Computed values

| compound | space group | system | theory | result | lab value |
|---|---|---|---|---|---|
| ZrScN | P3m1 | non-spin-polarized | r²SCAN | crystal density 5.14 g cm⁻³; E_coh 6.12 eV per atom; electronic density of states at the Fermi level N(E_F) 0.906 per eV per atom | - |
| Ru | - | - | r²SCAN | crystal density 12.44 g cm⁻³; energy above the convex hull of competing phases 1 meV atom⁻¹; E_coh 6.30 eV per atom; electronic density of states at the Fermi level N(E_F) 0.77 per eV per atom | density = 12.1 g/cm³ (hcp, 298 K), cohesive energy = 6.62 eV per atom (hexagonal) |